amorphous SiO2 film surface with an areal OH density of 4.1/nm², reaction Ru(chd)(CO)3 → Ru(chd)(CO)2* + CO (Ru(chd)(CO)3 = tricarbonyl(1,3-cyclohexadiene)ruthenium) at a full inhibitor layer of bis(dimethylamino)dimethylsilane (bound by SiMe2(NMe2)2 + H* → SiC4H12N* + C2H7N; 2.1 per nm²), less one molecule per cell,, 1.45 nm² cell, gas at 10 Pa
functional: transition-state theory on r2SCAN+rVV10
remark: not checked against measurements; one patch of a glass that a learned potential made; the reference layer relaxed to a lower form; the slab has a lower form; with estimated vibrations
log10 of the net rate per site in s⁻¹, ignoring competing reactions (150 °C): -12.0
log10 of the net rate per site in s⁻¹, ignoring competing reactions (250 °C): -9.7
log10 of the net rate per site in s⁻¹, ignoring competing reactions (350 °C): -8.1

bare W(110), reaction C4H12NSi* + H2O → C4H13NSi + OH* at a full inhibitor layer of bis(dimethylamino)dimethylsilane (bound by SiMe2(NMe2)2 → SiC4H12N* + C2H6N*; 1.3 per nm²), 1.48 nm² cell, gas at 10 Pa
functional: transition-state theory on rev-vdW-DF2//r2SCAN+rVV10
remark: r2SCAN+rVV10 missed its lab check on layers' densities and losses; the adsorbed product is no minimum; the loss may only thin the layer; the products lie above the transition state; with estimated vibrations
log10 of the net rate per site in s⁻¹, ignoring competing reactions (150 °C): -12.1
log10 of the net rate per site in s⁻¹, ignoring competing reactions (250 °C): -5.9
log10 of the net rate per site in s⁻¹, ignoring competing reactions (350 °C): -1.9
log10 of the net rate per site in s⁻¹, ignoring competing reactions (450 °C): 0.0

clean (0001) surface of ruthenium, reaction CHO2* + H2 → HCOOH + H* at a full inhibitor layer of HCOOH (bound by HCOOH → CHO2* + ½ H2; 7.6 per nm²), 1.57 nm² cell, gas at 10 Pa
functional: transition-state theory on rev-vdW-DF2//r2SCAN+rVV10
remark: r2SCAN+rVV10 missed its lab check on layers' densities and losses
log10 of the net rate per site in s⁻¹, ignoring competing reactions (150 °C): -5.6
log10 of the net rate per site in s⁻¹, ignoring competing reactions (250 °C): -4.1
log10 of the net rate per site in s⁻¹, ignoring competing reactions (350 °C): -3.0
log10 of the net rate per site in s⁻¹, ignoring competing reactions (450 °C): -2.3

bare (100) face of TiN, reaction HfCl4 → HfCl3* + Cl* at a full inhibitor layer of bis(dimethylamino)dimethylsilane (bound by SiMe2(NMe2)2 → SiC4H12N* + C2H6N*; 1.1 per nm²), 1.78 nm² cell, gas at 10 Pa
functional: transition-state theory on optB88-vdW//r2SCAN+rVV10
remark: not checked against measurements; includes a rearrangement of the surface; its electronic state is in doubt; other bonds change too; the product can fall back, so it assumes a further step that takes 1 s; with estimated vibrations
log10 of the net rate per site in s⁻¹, ignoring competing reactions (150 °C): -4.1
log10 of the net rate per site in s⁻¹, ignoring competing reactions (250 °C): -3.1
log10 of the net rate per site in s⁻¹, ignoring competing reactions (350 °C): -2.4

amorphous HfO2 film surface with an areal OH density of 6.7/nm², reaction C3H9OSi* + H* → C3H10OSi at a full inhibitor layer of chlorotrimethylsilane (bound by SiMe3Cl + H* → SiC3H9* + HCl; 2.5 per nm²), 1.19 nm² cell
functional: transition-state theory on rev-vdW-DF2//r2SCAN+rVV10
remark: r2SCAN+rVV10 missed its lab check on layers' densities and losses; one patch of a glass that a learned potential made
log10 of the net rate per site in s⁻¹, ignoring competing reactions (150 °C): -4.7
log10 of the net rate per site in s⁻¹, ignoring competing reactions (250 °C): -0.3
log10 of the net rate per site in s⁻¹, ignoring competing reactions (350 °C): 2.6
log10 of the net rate per site in s⁻¹, ignoring competing reactions (450 °C): 4.7

amorphous Si3N4 surface with 4.3 NH2 nm⁻² and 4.3 NH nm⁻², reaction SiMe3(NHSiMe3) → hmds* + H* (by N-H scission, opening one of the surface's Si-N bonds; SiMe3(NHSiMe3) = hexamethyldisilazane), 1.16 nm² cell, gas at 10 Pa
functional: transition-state theory on r2SCAN+rVV10
remark: this method missed its lab check on sticking probabilities; its edge-sharing tetrahedra may be unusually reactive; one patch of a glass that a learned potential made; the product can fall back, so it assumes a further step that takes 1 s; the saddle covers only part of the step; the slab has a lower form; with estimated vibrations
log10 of the net rate per site in s⁻¹, ignoring competing reactions (150 °C): -19.3
log10 of the net rate per site in s⁻¹, ignoring competing reactions (250 °C): -17.3
log10 of the net rate per site in s⁻¹, ignoring competing reactions (350 °C): -17.2
log10 of the net rate per site in s⁻¹, ignoring competing reactions (450 °C): -17.3

bare Mo(110), reaction MoCl5 → MoCl4* + Cl* at a full inhibitor layer of pentanenitrile (bound by BuCN → C5H8N* + ½ H2; 2.6 per nm²), less one molecule per cell,, 1.54 nm² cell, gas at 10 Pa
functional: transition-state theory on r2SCAN+rVV10
remark: not checked against measurements; the product can fall back, so it assumes a further step that takes 1 s; with estimated vibrations
log10 of the net rate per site in s⁻¹, ignoring competing reactions (250 °C): 0.6
log10 of the net rate per site in s⁻¹, ignoring competing reactions (400 °C): 0.5
log10 of the net rate per site in s⁻¹, ignoring competing reactions (550 °C): 0.4

amorphous Al2O3 film surface with an areal OH density of 7.2/nm², reaction O-H* + HfCl4 → O-HfCl3* + HCl at a full inhibitor layer of aniline (bound by aniline + OH* → C6H6N* + H2O; 4.5 per nm²), 1.11 nm² cell, gas at 10 Pa
functional: transition-state theory on rev-vdW-DF2//r2SCAN+rVV10
remark: not checked against measurements; from a constrained structure, not a true saddle; one patch of a glass that a learned potential made; other bonds change too; the final products' energy is unknown; the slab has a lower form; with estimated vibrations
log10 of the net rate per site in s⁻¹, ignoring competing reactions (150 °C): -57.7
log10 of the net rate per site in s⁻¹, ignoring competing reactions (250 °C): -46.7
log10 of the net rate per site in s⁻¹, ignoring competing reactions (350 °C): -39.2

clean (111) surface of copper, reaction HfCp(NMe2)3 → C11H22HfN3* + H* (by C-H scission; HfCp(NMe2)3 = (cyclopentadienyl)tris(dimethylamido)hafnium) at a full inhibitor layer of 1-octanethiol (bound by OctSH → C8H17S* + ½ H2; 6.1 per nm²), less one molecule per cell,, 1.48 nm² cell, gas at 10 Pa
functional: transition-state theory on rev-vdW-DF2//r2SCAN+rVV10
remark: not checked against measurements; a lower path may exist; a surface atom is drawn up, over an unknown barrier; from a constrained structure, not a true saddle; the final products' energy is unknown; with estimated vibrations
log10 of the net rate per site in s⁻¹, ignoring competing reactions (150 °C): -66.3
log10 of the net rate per site in s⁻¹, ignoring competing reactions (250 °C): -54.1
log10 of the net rate per site in s⁻¹, ignoring competing reactions (350 °C): -45.8

bare Pt(111), reaction Mo(MeCp)(CO)2(NO) → C8H6MoNO3* + H* (by C-H scission; Mo(MeCp)(CO)2(NO) = dicarbonyl(methylcyclopentadienyl)(nitrosyl)molybdenum), 1.07 nm² cell, gas at 10 Pa
functional: transition-state theory on optB88-vdW//r2SCAN+rVV10
remark: r2SCAN+rVV10 missed its lab check on sticking probabilities; assumes that the H is carried off; its electronic state is in doubt; with estimated vibrations
log10 of the net rate per site in s⁻¹, ignoring competing reactions (150 °C): 2.0
log10 of the net rate per site in s⁻¹, ignoring competing reactions (250 °C): 3.8
log10 of the net rate per site in s⁻¹, ignoring competing reactions (350 °C): 4.1
log10 of the net rate per site in s⁻¹, ignoring competing reactions (450 °C): 4.1